Formula; Space group; System; Functional; Remark; Highest optical phonon frequency at Γ [cm-1]
InLiTe2; P3m1; -; PET-MAD-S 1.6 (machine-learned potential); without LO-TO splitting; 369
rocksalt TiC; -; external pressure of 7.5 GPa; MACE-MPA-0 (machine-learned potential); without LO-TO splitting; 489
Sb2Se2Te; R3m; +2% biaxial (0001) strain at constant perpendicular cell length; PBE+D3(BJ); without LO-TO splitting; 183
Ta2CuAl; Pmmm; -; PBE; without LO-TO splitting; 339